Q: What does DFT-PBEsol give for the (010) surface of CdCrTe₂ (cadmium chromium telluride) (space group No. 160) (slab thickness = 4.5 Å)?
A: The E_vac − E_CBM is 4.17 eV.

Task: estimate the revPBE+D3(BJ) result for a two-dimensional crystal of Br1 N1 Sn2 (space group No. 31) (N = 2 layers).
Answer: E_vac − E_CBM 4.99 eV

Task: estimate the DFT-HSE06 result for the (100) surface of PbSnSe₂ (lead tin selenide) (space group No. 129) (slab thickness = 8.7 Å).
Answer: E_vac − E_CBM 3.43 eV

Q: What does DFT-r2SCAN give for the (100) surface of Ag₂InGaSe₄ (silver indium gallium selenide) (space group No. 82) (slab thickness = 15.0 Å)?
A: The E_vac − E_CBM is 5.22 eV.

Q: What does DFT-r2SCAN give for a (001)-oriented β-Ga₂O₃ surface (space group No. 12) (slab thickness = 11.3 Å)?
A: The E_vac − E_CBM is 5.30 eV.
When Ga2O3 (C2/m) is measured, the electron affinity is 4 eV.

Q: What does DFT-PBEsol give for a (112̄0)-oriented Ge2 Pb1 Si1 surface (space group No. 160) (slab thickness = 4.2 Å)?
A: The E_vac − E_CBM is 4.43 eV.

Task: estimate the HSE06@PBE result for the (010) surface of Y₂GaAlN₄ (yttrium gallium aluminum nitride) (space group No. 8) (slab thickness = 3.5 Å).
Answer: E_vac − E_CBM 1.82 eV

Task: estimate the DFT-PBE result for a (001)-oriented baddeleyite-type TaNO surface (slab thickness = 10.3 Å).
Answer: E_vac − E_CBM 5.06 eV

Task: estimate the HSE06@PBE result for a (010)-oriented Ge1 Si4 Sn1 surface (space group No. 44) (H-terminated 6.0 Å slab).
Answer: E_vac − E_CBM 2.87 eV

Task: estimate the HSE06@PBE result for a two-dimensional crystal of ZnI₂ (zinc iodide) (space group No. 137) (N = 2 layers).
Answer: E_vac − E_CBM 3.02 eV

Task: estimate the DFT-PBEsol result for the (110) surface of zinc-blende GaSb (space group F-43m) (8.6 Å film).
Answer: E_vac − E_CBM 4.04 eV
In the lab, it shows an electron affinity of 4.06 eV (single crystal, (110) face, photoelectric threshold minus gap).

Task: estimate the DFT-PBE result for the (112̄0) surface of CaZn₂Sb₂ (calcium zinc antimonide) (space group No. 164) (slab thickness = 8.7 Å).
Answer: E_vac − E_CBM 3.23 eV